| Crystal | System | Theory | Remark | Shortest P-Ir distance [Å] | Bader charge of the P solute [e] | Expansion normal to the boundary, relative to the clean one [Å] |
|---|---|---|---|---|---|---|
| P at the Σ11 (113)[1-10] symmetric tilt grain boundary in fcc Ir | substituting for Ir, 2.72 solute atoms per nm² | r2SCAN meta-GGA | the solute changed the boundary's structure | 2.34 | 0.20 | -0.03 |